DFT results

Task: estimate the DFT-LDA result for Br substituting for Se in CdZn4S4Se (I-4m2) (1 in 5) (remark: doubtful: it includes the strain energy of another functional's geometry).
Answer: substitution energy E_sub 0.96 eV

Q: What does r²SCAN give for a (101)-oriented HfMg2Zn3 surface (P4/mmm) (12.0 Å film)?
A: The mean nearest-neighbour (NN) spacing is 2.797 angstrom, the film thickness t from the outermost nuclear positions is 11.34 angstrom and the shortest interatomic distance d_min is 2.754 angstrom.

Q: What does r²SCAN give for a (110)-oriented GeO4Zr surface (I41/amd) (4.7 Å film)?
A: The EA is 4.13 eV.

Q: What does AM05 give for neutral H in an interstitial position in post-perovskite F3NaZn (Cmcm) (30-atom cell) (remark: doubtful)?
A: The M_tot per cell is 0.226 μ_B and the maximum atom-resolved spin moment is 0.046 μ_B.

Q: What does SOGGA give for a Cd dopant on a Ti site in Pd2Ti (I4/mmm) (11.1% Cd)?
A: The near-Fermi-level density of states (DOS, window half-width ≈ 0.4 eV) is 0.626 states/eV per atom.

Task: estimate the HSE result for a Tl dopant on a Pb site in Pb2S3SeSn2 (R-3m) (1 in 8).
Answer: calculated energy of the lowest unoccupied state relative to the highest occupied state 0.000 eV

Q: What does rVV10 give for a Br dopant on a S site (site 7 of 8) in HfNbS8Sn2 (P3m1) (1 in 24) (remark: doubtful: the cells may differ in a second way, such as a distortion that only some of them made, so their differences needn't come from the stated change)?
A: The substitution energy E_sub is -0.07 eV.

Task: estimate the SevenNet-l3i5 (machine-learned potential) result for a (10-10)-oriented BiLa3Se2 surface (P-3m1) (11.4 Å film).
Answer: specific surface energy 0.78 J/m^2

Q: What does r²SCAN give for a (001)-oriented ordered Sc0.75Al0.25N surface (Pmmn) (12.3 Å film)?
A: The ionization energy is 3.32 eV.

Q: What does HSE give for Al3Mo2V2 (R-3m)?
A: The near-Fermi-level density of states (DOS, window half-width ≈ 0.2 eV) is 0.595 states/eV per atom.

Task: estimate the r²SCAN result for Ge substituting for C in Nb2GaC MAX phase (P63/mmc) (1 in 8).
Answer: substitution energy E_sub 4.17 eV

Q: What does r2SCAN+rVV10 give for ordered ReSe0.5Te1.5 (P-1)?
A: The lattice parameter a is 6.949 angstrom, the unit cell dimension b is 7.117 angstrom and the lattice parameter c is 7.159 angstrom.